First-principles data

## NiSn4 [I4/mmm]
DFT-HSE06 results
electronic density of states near the Fermi level (within about 0.2 eV): 0.399 states/eV per atom

## Au5SiP [P4/mmm]
HSE12 results
electronic density of states near the Fermi level (within about 0.2 eV): 0.219 states/eV per atom

## YLa₂MgN [P4/mmm, No. 123]
PBEsol+SOC results
electronic density of states near the Fermi level (within about 0.2 eV): 1.142 states/eV per atom

## MnTi₂B₆ [R-3m, No. 166]
vdW-DF-cx results
electronic density of states near the Fermi level (within about 0.2 eV): 0.460 states/eV per atom
spin polarization near E_F: 42.40 %
largest single-site spin moment (m_max): 2.187 Bohr magnetons